First-principles data

At the HSE06 level, BeZn3S4 (I-42m, tetragonal) (temperature: 300) shows a lattice thermal conductivity along c at 300 K by the Boltzmann equation in HSE06 of 19.72 W/(m K).
According to r2SCAN, Al3Os (P63/mmc, hexagonal) has a density of 7.31 g/cm³, an energy above competing phases of 5 meV/atom, a cohesive energy of 5.24 eV/atom and a states at Fermi level of 0.24 per eV per atom.